Computed values

ScCoSi (space group Pnma) | r2SCAN | DOS within ~0.4 eV of EF: 0.492 states/eV per atom